Simulation summary

U2N2S (P-3m1) | GGA-PBEsol | density of states within about 0.2 eV of the Fermi level 1.644 states/eV per atom | spin polarisation near the Fermi level 50.55 % | largest spin moment on one atom 0.871 μB [experiment: ordered moment 1.3 μB (for U, 4.2 K)]
AlGa3Sn4Se4 (Pm) | HSE | density of states within about 0.4 eV of the Fermi level 0.175 states/eV per atom
BaMnAs (P4/nmm) | DFT-LDA (remark: doubtful: it includes the strain energy of another functional's geometry) | energy of formation -0.51 eV per atom
KBaMo6Se6 (P-6) | PET-OMAD-S (machine-learned potential) | shear modulus (Hill average) 29.13 GPa | Young's modulus (Hill average) 71.62 GPa | elastic constant C11 61.77 GPa | elastic constant C12 21.58 GPa | elastic constant C13 16.16 GPa | elastic constant C33 213.5 GPa
Ni2MnTaO6 (R3) | GGA-PBEsol | volume 10.0 Å³ per atom
C7H6ClN3O4S2 (P1) | DD-r2SCANH | calculated smallest direct gap 6.260 eV
β-tetrathiafulvalene (C6H4S4), pressure: 1 GPa | rVV10 | calculated band gap 1.46 eV
LaPd2Al2 (P4/nmm), ε_biax = +1.5% in the (001) plane, all other strains zero | GGA-PBEsol | density of states within about 0.2 eV of the Fermi level 0.710 states/eV per atom
Rb3RhO4 (I4/mmm), uniaxially strained by -3% along [100], zero transverse strain | r²SCAN | largest spin moment on one atom 0.932 μB | energy relative to the unstrained cell 5.679 meV/atom | uniaxial stress, positive in tension -2.954 GPa
La4HF3Cl8 (Imm2) | HSE06+D3 | volume 24.2 Å³ per atom
Y5Mo2O12 (C2/m) | HSE | largest spin moment on one atom 0.342 μB
Y2Ni2CGe2 (C2/m), at 8 GPa | PET-MAD-S 1.6 (machine-learned potential) | volume 15.1 Å³ per atom
Mo3Se5Te (Cm) | rev-vdW-DF2 | energy of formation -0.60 eV per atom
Y5HfN6 (C2/m), pressure: 5 GPa | MACE-MPA-0 (machine-learned potential) | volume 13.8 Å³ per atom
AlBN2 (P3m1), +1.5% biaxial strain in the (0001) plane | PBE0 | calculated band gap 6.44 eV
Ag8In3Sn (R3m), +3% uniaxial strain along [0001] | r²SCAN | energy relative to the unstrained cell 4.084 meV/atom | uniaxial stress, positive in tension 2.300 GPa
Zr2TiVS8 (P-3m1) | BEEF-vdW | energy of formation -1.32 eV per atom
PbSi4O9 (P-6c2) | r²SCAN | volume 12.0 Å³ per atom
C6H3Cl3 (C2/c), -0.8% (001) biaxial strain | r2SCAN+rVV10 | volume 14.0 Å³ per atom
Mg2NaAlSe4 (I-42m), fixed Mg2AgAlSe4 cell | MACE-MPA-0+D3(BJ) (machine-learned potential) | bulk modulus 52 GPa
RuAg2O5 (I4mm) | vdW-DF2 | volume 16.7 Å³ per atom
Sc6FeSe2 (P-62m) | PBEsol+DMFT | largest lasting moment of a d shell in the paramagnet 0.325 μB | largest instantaneous moment of a d shell 1.810 μB | mass enhancement of the quasiparticles 1.077
Al7P2AsSb4 (R3m) | PET-MAD-S 1.6 (machine-learned potential) (remark: without LO-TO splitting) | top optical phonon 433 cm⁻¹
YGa3Al2N6 (C222) | r²SCAN | volume 12.1 Å³ per atom